At the WC level, CdGa4Sb4Se (R3m) (remark: doubtful: it includes the strain energy of another functional's geometry) shows a formation energy of -0.20 eV atom⁻¹.
According to WC, cadmium telluride (P63/mmc) (pressure: 4 GPa) has an average Fermi velocity of 3.108 10⁵ m/s.
At the PET-OMat-S (machine-learned potential) level, LuFeSi (Pnma) shows a mean atomic volume of 15.8 A^3/atom.
At the GGA-PBEsol level, Gd1 Mn2 Si2 (I4/mmm) (+1.6% biaxial (001) strain at constant perpendicular cell length) shows an average nearest-neighbor distance ⟨d_NN⟩ of 2.493 Å, a minimum first-shell distance around Si of 2.356 Å and a distance from Si to its farthest first-shell neighbor of 2.516 Å.
According to HSE, Ca1 In1 Ir1 (Pnma) has an incompressibility of 88 GPa.
At the GGA-PBEsol level, Pb2 S3 Sn1 (I4/mmm) shows a mean atomic volume of 25.1 A^3/atom.
According to HSE06+D3, selenium(IV) oxide (P212121) (pressure: 2 GPa) has a theoretical min. direct gap of 4.951 eV.
At the GGA-PBEsol level, Na1 Se2 Yb1 (P63/mmc) shows a crystal density of 6.009 g cm⁻³, an average nearest-neighbor distance ⟨d_NN⟩ of 2.853 Å, a cell parameter a of 4.006 Å, a c lattice constant of 14.08 Å and a mean bond length between the Na site and its 6 nearest neighbours of 3.024 Å.
At the HSE level, chalcopyrite copper aluminium diselenide (-1% strain applied along the [001] axis) shows a cell parameter a of 5.653 Å, a c lattice constant of 10.92 Å, a crystal density of 4.727 g cm⁻³, an average nearest-neighbor distance ⟨d_NN⟩ of 2.409 Å, a minimum first-shell distance around Cu of 2.445 Å and a distance from Cu to its farthest first-shell neighbor of 2.445 Å. In experiments on unstrained CuAlSe2 (chalcopyrite, I-42d), a = 5.617, c = 10.92 Å (298 K) and the density is 4.7 g/cm³.
According to BLYP, lithium hexafluoroplumbate (P-31m) has a mean atomic volume of 12.6 A^3/atom.
According to PET-OMat-S (machine-learned potential), Al3 As1 Ga1 Sb3 (P3m1) has a formation energy of -0.17 eV atom⁻¹.
According to r²SCAN, Mn1 Ni6 Ta1 (P4/mmm) (remark: without LO-TO splitting) has a highest phonon wavenumber at q = 0 (without LO–TO splitting) of 277 cm⁻¹.
According to HSE, anatase titania (+1.12% shear, axes [001] and [100]) has a theoretical bandgap energy of 3.70 eV. In the lab, unstrained TiO2 (anatase, I41/amd) shows a band gap of 3.2 eV (bulk value).
At the DFT-LDA level, LiMg2AlSe4 (I-4) shows a theoretical bandgap energy of 2.40 eV.
According to HSE, Ge3 Hf3 O18 Y4 (Cm) (remark: doubtful) has an electron effective mass m* of 0.65 m₀.
At the r²SCAN level, Ga1 Li1 Y1 (C2/m) shows a crystal density of 4.417 g cm⁻³, an average nearest-neighbor distance ⟨d_NN⟩ of 2.731 Å, a cell parameter a of 9.490 Å, a c lattice constant of 7.239 Å, a β angle of the conventional unit cell of 130.7 deg and a mean bond length between the Li site and its 10 nearest neighbours of 3.034 Å.
According to GGA-PBEsol, Al1 Ca1 In2 Mn1 (P4/mmm) (remark: not the ground state; doubtful; without LO-TO splitting) has a highest phonon wavenumber at q = 0 (without LO–TO splitting) of 459 cm⁻¹.
At the MACE-MPA-0 (machine-learned potential) level, O4 Sc5 Se1 (R-3m) shows a formation energy of -2.67 eV atom⁻¹.
According to mTASK, B1 Te1 (Fmm2) has a theoretical bandgap energy of 2.09 eV.
According to r²SCAN, Ni2In-type CaH2 (P63/mmc) (started as P63/mmc) has a median optical excitation energy of 5.768 eV.
According to GGA-PBEsol, Al3 Pd7 (C2/m) has a formation energy of -0.77 eV atom⁻¹.
According to HSE, Au2 B1 In1 S4 (I-4) has a theoretical bandgap energy of 1.08 eV.
According to GGA-PBEsol, cesium diuranate (C2/m) (biaxially strained by +0.75% in the (001) plane) has a ΔE vs. the undeformed cell of 1.313 meV/atom and a half-trace of the in-plane stress tensor (compression negative) of 1.420 GPa.
According to HSE, Ba1 Cr1 Mo1 O6 (Cm) (in the CaCrMoO6 lattice) has a total magnetic moment per atom of 0.22 μB/atom.
At the r²SCAN level, Nb3VCo2Si4 (C2) shows a mean bond length between the V site and its 15 nearest neighbours of 2.874 Å.
According to rev-vdW-DF2, Bi1 Ga1 Se2 Te1 (P3m1) (biaxially strained by +0.8% in the (0001) plane) has a D(E) averaged from about 0.2 eV below to about 0.2 eV above E_F of 0.096 states/eV per atom.
At the r²SCAN level, InSbTe2 (C2/m) (at 4 GPa) shows a mean atomic volume of 29.6 A^3/atom.
According to HSE, L12 Ni3In has a D(E) averaged from about 0.2 eV below to about 0.2 eV above E_F of 0.323 states/eV per atom, a spin polarization P close to the Fermi level of -3.33 % and a maximum site-projected spin moment of 0.570 μ_B.
According to GGA-PBEsol, Ca6AlFeO2 (Fm-3m) has a formation energy of -1.05 eV atom⁻¹.
At the r2SCAN+rVV10 level, SbSiSe (P4/nmm) shows a D(E) averaged from about 0.2 eV below to about 0.2 eV above E_F of 0.560 states/eV per atom.
According to r²SCAN, B1 C3 Ru2 (Fmm2) has a Debye temperature from elastic constants of 640.2 K.
At the PBEsol+D3 level, Cl1 Cs1 F1 (I4/mmm) shows an electron effective mass m* of 2.24 m₀.